Mg3La3AlGa2Si3 [C2] by r²SCAN => formation enthalpy -0.45 eV per atom
rhombohedral CAsO$_3$ [R$\bar{3}$m, No. 166] by MS-B86bl (remark: doubtful: it includes the strain energy of another functional's geometry) => formation enthalpy -0.75 eV per atom
tetragonal Fr$_2$BaCl$_4$ [I4/mmm, No. 139] by r²SCAN => formation enthalpy -2.45 eV per atom
PtAlSn [F-43m] by RPA@r²SCAN => formation enthalpy -0.71 eV per atom
hexagonal TiRuGa [P$\bar{6}$2m, No. 189] by MS0 => formation enthalpy -0.67 eV per atom
tetragonal CsK$_4$CuO$_2$Se [P4/mmm, No. 123] by GGA-PBEsol => formation enthalpy -1.09 eV per atom
tetragonal Pd$_4$AgAl$_5$ [P4/mmm, No. 123] by r²SCAN => formation enthalpy -0.73 eV per atom
MoCo8 [I4/mmm] by GGA-PBEsol => formation enthalpy 0.04 eV per atom